RPBE//r²SCAN+rVV10 gives the reaction N2H4 → NHNH2* + H* (dissociative adsorption) on adsorbate-free Ta(110) (1.23 nm² cell) (remark: not checked against measurements) a precursor-state adsorption energy before reaction (negative = bound) of -0.94 eV and a reaction energy from separated reactants to product of -2.57 eV.